- gaseous NiCl2(PH3)⁺, doublet, cation of: dichloro(phosphine)nickel: ωB97X-D3(BJ) shortest central atom–ligand distance d(Ni–Cl) 2.030 Å, longest center-to-ligand Ni–Cl distance 2.052 Å, Ni-P internuclear distance 2.141 Å, Cl–Ni–Cl angle 178 °, smallest Cl–Ni–P bond angle 84 °, maximum bond angle θ(Cl-Ni-P) 94 °
- gaseous NiCl2(NH3)⁻, doublet, anion of: amminedichloronickel: ωB97X-D3(BJ) shortest central atom–ligand distance d(Ni–Cl) 2.237 Å, longest center-to-ligand Ni–Cl distance 2.256 Å, Ni-N internuclear distance 2.095 Å, Cl–Ni–Cl angle 162 °, smallest Cl–Ni–N bond angle 95 °, maximum bond angle θ(Cl-Ni-N) 102 °